{"formula": "AuYO2", "sg": "P63/mmc", "xc": "a search for surface states (r2SCAN)", "computed energy range of the band gap covered by surface states [eV]": 0.15, "computed band gap narrowing due to occupied surface states [eV]": 0.15, "computed intrusion of empty surface bands into the bulk gap [eV]": 0.00}
{"formula": "PaPt2In", "sg": "P63/mmc", "xc": "r2SCAN meta-GGA", "G [GPa]": 50, "Young's modulus of elasticity [GPa]": 135}
{"formula": "MnLi14N5", "sg": "Cmmm", "xc": "PBE0", "mass per unit volume [g/cm^3]": 1.69, "energy above the convex hull of competing phases [meV atom⁻¹]": 12}
{"formula": "CdHg2Na2S4", "sg": "Pbcn", "xc": "the study of doping limits (r2SCAN+rVV10, against HSE06's band edges)", "p-type pinning energy relative to the VBM [eV]": 0.57, "n-type doping limit (E_CBM − E_F) [eV]": 0.87, "lower of the n-type and p-type doping limits [eV]": 0.57}
{"formula": "AlCo2Fe4Mn", "sg": "Pmma", "xc": "r2SCAN meta-GGA", "mass per unit volume [g/cm^3]": 7.31, "atomisation energy per atom [eV per atom]": 4.54, "Fermi-level density of states [per eV per atom]": 0.378}
{"formula": "W3Ti2N5", "sg": "Ama2", "xc": "DFT (PBEsol)", "E_form [eV per atom]": -1.10}
{"formula": "Ca2PbSnS6O24", "sg": "R3", "xc": "r2SCANh", "computed minimum vertical gap between the valence and conduction bands [eV]": 2.86, "computed E_gap with SO coupling [eV]": 2.85, "mass per unit volume [g/cm^3]": 3.23, "energy above the convex hull of competing phases [meV atom⁻¹]": 26}
{"formula": "AlFeN2", "sg": "Pna21", "xc": "r2SCAN meta-GGA", "G [GPa]": 89, "Young's modulus of elasticity [GPa]": 231}
{"formula": "CuNb8Hf18C18N9", "sg": "R-3m", "case": "no spin", "xc": "r2SCAN meta-GGA", "mass per unit volume [g/cm^3]": 11.36, "atomisation energy per atom [eV per atom]": 7.66, "Fermi-level density of states [per eV per atom]": 0.219}
{"formula": "BaSrScO3Cl", "sg": "P-421m", "case": "Zr on Sc's site", "xc": "the study of a defect (r2SCAN, against HSE06's band edges, with one trapped carrier's self-interaction removed)", "defect formation energy E_f (E_F at midgap, most favorable chemical potentials) [eV]": -1.16}
{"formula": "Mn3Al2Si3O12", "sg": "Ia-3d", "case": "interstitial H", "xc": "r2SCAN+U", "H binding energy (one added atom) [eV]": -2.59, "excess volume of the cell with one added H atom over the pristine cell [Å³]": 3.0, "difference in total cell magnetic moment (with minus without one interstitial H atom) [Bohr magnetons]": 1}
{"formula": "RhSe2", "sg": "Pnma", "case": "(301) slab", "xc": "r2SCAN meta-GGA", "remark": "perhaps lowered by a distortion", "surface energy per unit area [J m⁻²]": 0.58}